Computed values

amorphous Al2O3 with 7.2 OH per 100 Å² of surface, reaction O-[C3H9Si]* + WOCl4 → O-WOCl3* + [C3H9Si]Cl at a full inhibitor layer of (dimethylamino)trimethylsilane (bound by SiMe3(NMe2) + H* → SiC3H9* + C2H7N; 2.7 per nm²), less one molecule per cell,, 1.11 nm² supercell by optB88-vdW//r2SCAN+rVV10 (remark: not checked against measurements; one patch of a glass that a learned potential made; the slab has a lower form) => transition-state energy (relative to the separated reactants) -0.12 eV, activation barrier (from the adsorbed state) 1.32 eV, reaction energy (from the separated reactants to the adsorbed products) -1.49 eV, reaction energy (from the separated reactants to the separated products) -0.74 eV
amorphous SiO2 with 4.1 OH per 100 Å² of surface, reaction OH* + Si(OH)(OtBu)3 → C12H27O4Si* + H2O (Si(OH)(OtBu)3 = tris(tert-butoxy)(hydroxy)silane) at a full inhibitor layer of (dimethylamino)trimethylsilane (bound by SiMe3(NMe2) + H* → SiC3H9* + C2H7N; 2.8 per nm²), 1.45 nm² supercell by optB88-vdW//r2SCAN+rVV10 (remark: not checked against measurements; one patch of a glass that a learned potential made; the slab has a lower form) => transition-state energy (relative to the separated reactants) 1.80 eV, activation barrier (from the adsorbed state) 2.85 eV, shift of the transition-state energy by the inhibitor (inhibited less uninhibited surface, each at its best site) 2.14 eV, reaction energy (from the separated reactants to the separated products) 1.62 eV
amorphous HfO2 bearing 6.7 fluorine atoms per square nanometer, reaction [C6H7N]* + HfCl4 → [C6H7N]·HfCl4 at a full inhibitor layer of aniline (bound by aniline → aniline*; 3.3 per nm²), less one molecule per cell,, 1.19 nm² supercell by optB88-vdW//r2SCAN+rVV10 (remark: not checked against measurements; one patch of a glass that a learned potential made; the slab has a lower form) => transition-state energy (relative to the separated reactants) -0.32 eV, activation barrier (from the adsorbed state) 0.95 eV, reaction energy (from the separated reactants to the adsorbed products) -0.72 eV, reaction energy (from the separated reactants to the separated products) 0.76 eV
bare TiN(100), reaction RuCpEt(CO)2 → Ru(C5H5)(CO)2* + Et* (RuCpEt(CO)2 = dicarbonyl(cyclopentadienyl)(ethyl)ruthenium) at a full inhibitor layer of butanethiol (bound by BuSH → C4H9S* + ½ H2; 5.6 per nm²), 1.78 nm² cell by r2SCAN+rVV10 (remark: not checked against measurements; from a constrained structure, not a true saddle; the reference layer relaxed to a lower form) => transition-state energy (relative to the separated reactants) 5.17 eV, shift of the transition-state energy by the inhibitor (inhibited less uninhibited surface, each at its best site) 5.50 eV
bare W(110) surface, reaction [C4H9S]* + AlMe2(OiPr) → Me* + [C4H9S]AlMe(OiPr) (AlMe2(OiPr) = isopropoxodimethylaluminium) at a full inhibitor layer of butanethiol (bound by BuSH → C4H9S* + ½ H2; 6.1 per nm²), 1.48 nm² supercell by optB88-vdW//r2SCAN+rVV10 (remark: not checked against measurements; an inhibitor lifts off the surface, over an unknown barrier; from a constrained structure, not a true saddle) => transition-state energy (relative to the separated reactants) 3.06 eV, activation barrier (from the adsorbed state) 3.57 eV
bare Ru(0001) surface, reaction Ta(NtBu)(NMe2)3 → Ta(NtBu)(NMe2)2* + NMe2* (Ta(NtBu)(NMe2)3 = (tert-butylimido)tris(dimethylamido)tantalum) at a full inhibitor layer of butanethiol (bound by BuSH → C4H9S* + ½ H2; 5.7 per nm²), 1.57 nm² supercell by r2SCAN+rVV10 (remark: not checked against measurements; a surface atom is drawn up, over an unknown barrier; from a constrained structure, not a true saddle) => transition-state energy (relative to the separated reactants) 6.50 eV, activation barrier (from the adsorbed state) 7.26 eV, shift of the transition-state energy by the inhibitor (inhibited less uninhibited surface, each at its best site) 10.15 eV
bare Cu(111) surface, reaction Ru(EtCp)2 → C14H17Ru* + H* (by C-H scission; Ru(EtCp)2 = bis(ethylcyclopentadienyl)ruthenium) at a full inhibitor layer of 1,2-ethanedithiol (bound by ethanedithiol → C2H5S2* + ½ H2; 6.1 per nm²), 1.48 nm² supercell by optB88-vdW//r2SCAN+rVV10 (remark: not checked against measurements; a surface atom is drawn up, over an unknown barrier; from a constrained structure, not a true saddle) => transition-state energy (relative to the separated reactants) 1.86 eV, activation barrier (from the adsorbed state) 2.74 eV, shift of the transition-state energy by the inhibitor (inhibited less uninhibited surface, each at its best site) 1.69 eV